First-principles data

According to r2SCAN meta-GGA, AgAuAl in #107 has a formation energy of -0.20 eV per atom.